Relaxed structures from a DFT study of these cases:
- interstitial C in Co (P63/mmc); ferromagnetic
- a neutral Co vacancy in Co (P63/mmc); ferromagnetic
- C trapped at a vacancy in Co (P63/mmc); ferromagnetic
- C migration by the interstitial mechanism in Co (P63/mmc); ferromagnetic

They can include metastable forms, forms that only their symmetry keeps from distorting, and reference structures, such as a clean host or a free molecule. Many lattices were held, and may come from another functional. Learned potentials proposed many of the starting structures, and made any amorphous part.

A supercell (1 C and 96 Co atoms, net moment 156 μB), relaxed in RPBE:
97
Lattice="10.0648 0 0 -5.0324 8.7164 0 0 0 12.1992" pbc="T T T"
Co -0.028 1.47 1.005
Co 2.517 1.524 0.96
Co 5.061 1.469 1.005
Co 7.549 1.453 1.016
Co -1.258 3.632 1.016
Co 1.257 3.64 1.014
Co 3.776 3.64 1.014
Co 6.291 3.632 1.016
Co -2.516 5.779 1.005
Co 0.007 5.806 1.014
Co 2.517 5.811 1.016
Co 5.026 5.806 1.014
Co -3.836 7.955 0.96
Co -1.196 7.955 0.96
Co 1.266 7.987 1.014
Co 3.767 7.988 1.014
C 2.517 0 2.034
Co 6.298 0.73 3.053
Co 8.8 0.73 3.053
Co 1.197 0.762 3.107
Co 3.836 0.762 3.107
Co -0.006 2.911 3.053
Co 2.516 2.939 3.062
Co 5.039 2.911 3.053
Co 7.549 2.906 3.051
Co -1.257 5.077 3.053
Co 1.259 5.085 3.051
Co 3.774 5.085 3.051
Co 6.29 5.077 3.053
Co -2.516 7.192 3.107
Co 0.028 7.248 3.062
Co 5.004 7.248 3.062
Co 2.516 7.264 3.051
Co -0.015 1.462 5.104
Co 2.517 1.466 5.106
Co 5.048 1.462 5.104
Co 7.549 1.453 5.087
Co -1.258 3.632 5.086
Co 1.256 3.635 5.088
Co 3.777 3.634 5.088
Co 6.291 3.632 5.087
Co -2.516 5.794 5.104
Co 0.001 5.808 5.088
Co 2.516 5.811 5.082
Co 5.032 5.808 5.088
Co -3.785 7.984 5.106
Co -1.247 7.984 5.106
Co 1.262 7.992 5.088
Co 3.771 7.992 5.088
Co 1.256 0.728 7.125
Co 3.777 0.728 7.125
Co 6.294 0.725 7.121
Co 8.804 0.725 7.121
Co 0 2.909 7.121
Co 2.517 2.909 7.116
Co 5.033 2.909 7.121
Co 7.549 2.906 7.119
Co -1.255 5.083 7.121
Co 1.261 5.086 7.116
Co 3.772 5.086 7.116
Co 6.288 5.083 7.121
Co -2.516 7.261 7.125
Co 0.003 7.262 7.116
Co 2.516 7.262 7.116
Co 5.03 7.262 7.116
Co 2.517 1.456 9.142
Co 1.256 3.634 9.146
Co 3.777 3.634 9.146
Co 0.001 5.808 9.146
Co 2.517 5.811 9.148
Co 5.032 5.808 9.146
Co -3.776 7.989 9.142
Co -1.255 7.989 9.142
Co 1.262 7.992 9.146
Co 3.771 7.992 9.146
Co -0.003 1.455 9.151
Co 5.036 1.455 9.151
Co 7.549 1.455 9.15
Co -1.26 3.631 9.15
Co 6.293 3.631 9.15
Co -2.516 5.808 9.15
Co 1.247 0.733 11.161
Co 3.786 0.733 11.161
Co 6.294 0.725 11.179
Co 8.804 0.725 11.179
Co 0 2.909 11.178
Co 2.516 2.923 11.163
Co 5.033 2.909 11.178
Co 7.549 2.906 11.184
Co -1.255 5.083 11.179
Co 1.259 5.085 11.18
Co 3.774 5.085 11.18
Co 6.288 5.083 11.179
Co -2.516 7.251 11.161
Co 0.015 7.255 11.163
Co 2.517 7.264 11.18
Co 5.018 7.255 11.163

A supercell (1 C and 95 Co atoms, net moment 154.9 μB), relaxed in RPBE:
96
Lattice="10.0648 0 0 -5.0324 8.7164 0 0 0 12.1992" pbc="T T T"
C -0.001 0.176 0.111
Co 2.517 1.461 1.026
Co 5.032 1.452 1.017
Co 7.547 1.461 1.026
Co -1.243 3.622 1.021
Co 1.243 3.622 1.021
Co 3.777 3.63 1.015
Co 6.287 3.63 1.015
Co -2.511 5.805 1.018
Co 0 5.814 1.016
Co 2.511 5.805 1.018
Co 5.032 5.784 1.026
Co -1.254 7.987 1.016
Co 1.253 7.987 1.016
Co -3.742 7.984 1.068
Co 3.741 7.983 1.068
Co 3.776 0.723 3.048
Co 6.288 0.723 3.048
Co 0 2.874 3.016
Co 2.514 2.903 3.049
Co 7.549 2.903 3.049
Co -0.001 7.262 3.049
Co 1.243 0.739 3.056
Co 8.821 0.739 3.056
Co 5.032 2.905 3.05
Co -1.257 5.081 3.051
Co 1.256 5.081 3.051
Co 3.771 5.076 3.054
Co 6.293 5.076 3.054
Co 5.032 7.244 3.061
Co -2.505 7.252 3.061
Co 2.504 7.251 3.061
Co 0 1.453 5.109
Co 2.515 1.451 5.069
Co 5.032 1.453 5.079
Co 7.55 1.451 5.069
Co -1.251 3.626 5.066
Co 1.25 3.626 5.066
Co 3.774 3.63 5.088
Co 6.29 3.63 5.088
Co -2.515 5.807 5.085
Co 0 5.812 5.084
Co 2.515 5.807 5.085
Co 5.032 5.81 5.085
Co -3.77 7.994 5.077
Co -1.254 7.989 5.083
Co 1.253 7.989 5.083
Co 3.77 7.994 5.077
Co 1.261 0.728 7.111
Co 3.774 0.728 7.109
Co 6.29 0.728 7.109
Co 8.803 0.728 7.111
Co 0 2.908 7.123
Co 2.514 2.911 7.112
Co 5.032 2.906 7.115
Co 7.55 2.911 7.112
Co -1.257 5.081 7.114
Co 1.257 5.081 7.114
Co 3.775 5.087 7.118
Co 6.29 5.087 7.118
Co -2.516 7.264 7.115
Co 0 7.262 7.117
Co 2.516 7.264 7.115
Co 5.032 7.267 7.11
Co 0 1.46 9.128
Co 2.527 1.465 9.133
Co 5.032 1.454 9.145
Co 7.537 1.465 9.133
Co 3.774 3.637 9.145
Co 6.29 3.637 9.145
Co -2.512 5.81 9.148
Co 0 5.813 9.149
Co 2.512 5.81 9.148
Co -3.764 7.987 9.138
Co -1.256 7.994 9.146
Co 1.256 7.994 9.146
Co 3.763 7.987 9.138
Co -1.255 3.632 9.158
Co 1.255 3.632 9.158
Co 5.032 5.816 9.151
Co 1.298 0.757 11.142
Co 8.766 0.757 11.142
Co 3.778 0.731 11.181
Co 6.286 0.731 11.18
Co 0 2.912 11.208
Co 2.518 2.907 11.182
Co 5.032 2.909 11.179
Co 7.546 2.907 11.182
Co -1.257 5.083 11.184
Co 1.256 5.083 11.184
Co 3.776 5.086 11.181
Co 6.288 5.086 11.181
Co -2.496 7.252 11.176
Co 0 7.265 11.179
Co 2.495 7.252 11.176
Co 5.032 7.256 11.179

A supercell (1 C and 95 Co atoms, net moment 155 μB), relaxed in RPBE:
96
Lattice="10.0648 0 0 -5.0324 8.7164 0 0 0 12.1992" pbc="T T T"
Co 2.543 1.469 1.023
Co 5.032 1.452 1.017
Co 7.522 1.47 1.023
Co -1.242 3.63 0.996
Co 1.243 3.63 0.996
Co 3.776 3.633 1.013
Co 6.289 3.634 1.013
Co -2.512 5.809 1.015
Co 0 5.809 1.014
Co 2.512 5.809 1.015
Co 5.032 5.785 1.025
Co -1.25 7.989 1.02
Co 1.25 7.989 1.02
Co -0.001 1.555 1.091
Co -3.72 7.964 1.058
Co 3.72 7.963 1.059
Co 2.513 2.914 3.039
Co 5.032 2.909 3.045
Co 7.552 2.914 3.039
Co -1.258 5.081 3.037
Co 1.259 5.081 3.037
Co 1.268 0.737 3.061
Co 3.776 0.727 3.055
Co 6.289 0.727 3.055
Co 8.797 0.737 3.06
Co 0 2.928 3.097
Co 3.773 5.085 3.052
Co 6.292 5.085 3.052
Co -2.507 7.257 3.063
Co 0 7.263 3.056
Co 2.507 7.257 3.063
Co 5.032 7.254 3.065
Co 0 1.454 5.09
Co 2.518 1.456 5.081
Co 5.033 1.456 5.078
Co 7.548 1.456 5.081
Co -1.263 3.635 5.086
Co 1.264 3.635 5.087
Co 3.775 3.629 5.081
Co 6.291 3.629 5.081
Co -2.511 5.805 5.085
Co 0 5.808 5.085
Co 2.512 5.805 5.085
Co 5.032 5.808 5.079
Co -3.772 7.991 5.089
Co -1.256 7.99 5.083
Co 1.256 7.99 5.083
Co 3.772 7.991 5.089
Co 1.258 0.727 7.118
Co 3.777 0.723 7.103
Co 6.288 0.723 7.103
Co 8.807 0.727 7.118
Co 0 2.906 7.092
Co 2.511 2.912 7.126
Co 5.033 2.906 7.114
Co 7.554 2.912 7.126
Co -1.255 5.077 7.132
Co 1.255 5.077 7.132
Co 3.774 5.083 7.111
Co 6.291 5.083 7.11
Co -2.514 7.258 7.115
Co 0 7.256 7.11
Co 2.514 7.258 7.114
Co 5.032 7.259 7.104
Co 5.032 1.448 9.14
Co 0 1.483 9.139
Co 2.536 1.461 9.122
Co 7.529 1.461 9.122
Co 3.776 3.632 9.147
Co 6.289 3.632 9.147
Co -2.514 5.803 9.146
Co 2.514 5.803 9.146
Co 5.032 5.797 9.132
Co -3.76 7.978 9.126
Co -1.252 7.989 9.139
Co 1.252 7.989 9.139
Co 3.76 7.978 9.126
Co -1.236 3.612 9.173
Co 1.236 3.612 9.172
Co 0 5.803 9.154
Co 1.329 0.771 11.106
Co 8.737 0.77 11.106
Co 5.032 7.209 11.133
Co 3.788 0.725 11.178
Co 6.276 0.725 11.178
Co 2.501 2.916 11.178
Co 5.032 2.902 11.179
Co 7.564 2.916 11.178
Co -1.247 5.05 11.182
Co 1.247 5.05 11.182
Co 3.777 5.08 11.178
Co 6.288 5.08 11.178
Co -2.487 7.245 11.168
Co 2.487 7.244 11.168
Co 0 7.262 11.179
C 0 0.056 12.187
